α-cristobalite SiO2(101) slab bearing 4.9 single silanols (≡Si-OH) per square nanometer of surface, loss peak (mostly the antisymmetric C-H stretch of CH3 bonded to N; the higher in wavenumber of 2 such) in the infrared difference spectrum (after less before, reacting groups only, field normal to the surface, 20 cm-1 line width) of the step O-Hf(NEtMe)(OH)2* + H2O → O-Hf(OH)3* + HNEtMe (earlier: Hf(NEtMe)4 binds at O-H and loses NEtMe as HNEtMe, then H2O replaces the grafted group's NEtMe with OH, releasing HNEtMe (twice)), simulation cell of 1.6 nm² | r²SCAN+rVV10 (remark: not checked against measurements; the product may have lower forms) | IR intensity loss per cell (equivalent single line of the same peak height) 11 km/mol